crystal, symmetry, case, functional, remark, defect formation energy [eV]
orthorhombic WMo₂ReS₈, "Pmm2, No. 25", "neutral interstitial hydrogen (Hᵢ), 24-atom simulation cell, with respect to the elemental phases", PBE+D3(BJ), -, 1.49
SiP2, Pbam, "neutral Si interstitial, 48-atom cell, P-rich", PBEsol+D3, doubtful: it includes the strain energy of another functional's geometry, 2.33
rhombohedral PbCdSeTe, "R3m, No. 160", "neutral selenium antisite on the tellurium site (SeTe), +3% biaxial strain in the (0001) plane of the ordered structure, 28-atom supercell, referenced to the pure elements", PBEsol, -, -0.30
monoclinic Hf₂Ta₃C₅, "C2/m, No. 12", "neutral hafnium vacancy (VHf), 30-atom simulation cell, with respect to the elemental phases", PBE, doubtful: it includes the strain energy of another functional's geometry, 5.73
Hf2Ti2CN3, R-3m, "neutral N vacancy (next to 3 Hf and 3 Ti), 32-atom cell, from the pure elements", optB88-vdW, doubtful: it includes the strain energy of another functional's geometry, 3.50
monoclinic GeSi₂, "C2/m, No. 12", "neutral silicon vacancy (VSi) (site 4 of 4), supercell of 36 atoms, under silicon-rich conditions", MACE-MPA-0 (machine-learned potential), -, 2.64
HfSSe, -, "neutral Hf vacancy (next to 4 S and 2 Se) in a sheet, 36-atom cell, from the pure elements", SCAN, doubtful: it includes the strain energy of another functional's geometry, 8.84
Sn3GeO8, Immm, "neutral Sn vacancy (site 2 of 2), 24-atom cell, from the pure elements", r2SCAN, doubtful: it includes the strain energy of another functional's geometry, 12.45
rhombohedral Li₂GaAlGe₂, "R3m, No. 160", "neutral aluminum antisite on the gallium site (AlGa), 24-atom simulation cell, with respect to the elemental phases", PBE, -, -0.07
trigonal Cd₅ZnS₆, "P3m1, No. 156", "neutral sulfur vacancy (VS) (site 4 of 6), 48-atom simulation cell, with respect to the elemental phases", PBEsol, -, 3.16
monoclinic sodium hydroxide, -, "neutral oxygen vacancy (VO), 24-atom simulation cell, with respect to the elemental phases", SevenNet-0 (machine-learned potential), -, 3.87
monoclinic W₂Mo₂Se₇Te, "Pm, No. 6", "neutral selenium vacancy (VSe) (site 6 of 7), 24-atom simulation cell, with respect to the elemental phases", PET-OMat-S (machine-learned potential), doubtful: it includes the strain energy of another functional's geometry, 2.87